Within vdW-DF3-opt2, IrRbTe$_{2}$ in #194 is found to have an electron effective mass of 0.23 electron masses.

Within SCAN+rVV10, LiSiNO in R3m is found to have an electron effective mass of 0.47 electron masses.

Within PBEsol, In$_{2}$Ca$_{2}$I$_{5}$Cl in #38 is found to have an electron effective mass of 0.50 electron masses.

Within optB88-vdW, PoAlGaS$_{4}$ in #82 is found to have an electron effective mass of 0.38 electron masses.

Within PBEsol+D3(BJ), ZnAgRbS$_{2}$ in #15 is found to have an electron effective mass of 0.19 electron masses.

Pb$_{3}$BaO$_{4}$ in #107 was studied in HLE16, where its electron effective mass equals 2.00 electron masses.

B$_{5}$N$_{2}$P$_{2}$As in #8 was studied in rev-vdW-DF2 (remark: doubtful: the gap is so narrow that the bands may be inverted), where its electron effective mass equals 0.35 electron masses.

Within r²SCAN+D3(BJ)-ATM, Ga$_{2}$Al$_{2}$N$_{3}$P in #8 is found to have an electron effective mass of 0.23 electron masses.